compound, theory, remark, result
single Mn adatom at a close-packed step of V(110), DFT-PBEsol, the same calculation in r2SCAN+rVV10 missed its lab check on barriers; functionals disagree on its spin, "energy barrier for adatom hops across the upper terrace 0.168 eV; diffusion barrier for hopping along the lower step edge 0.259 eV; step-descent barrier by exchange, from the upper step edge 0.183 eV; excess energy of the exchange-descent transition state over the terrace-diffusion transition state -0.043 eV"
one Ir adatom at the triangular-microfaceted B step of the Au(111) surface, DFT-PBEsol, "the same calculation in r2SCAN+rVV10 missed its lab check on barriers; the adatom is metastable, as it's lower once it enters or rearranges the surface; functionals disagree on its spin", "energy barrier for adatom hops across the upper terrace 0.179 eV; diffusion barrier for hopping along the lower step edge 0.615 eV; step-descent barrier by hopping, from the upper step edge 0.593 eV; E_ES (hopping), descent saddle relative to terrace saddle 0.179 eV; step-descent barrier by exchange, from the upper step edge 0.052 eV; excess energy of the exchange-descent transition state over the terrace-diffusion transition state -0.362 eV"